Calculated properties

compound, space group, functional, remark, result
hafnium monophosphide, Fm-3m, r2SCAN+rVV10, -, average volume per atom 17.7 Å3/atom
MgZr2O5, Cmcm, G0W0 with the Bethe-Salpeter equation (from r2SCAN), "estimated for the indirect exciton, with the direct one at 6.01 eV", calculated G0W0+BSE optical gap 5.89 eV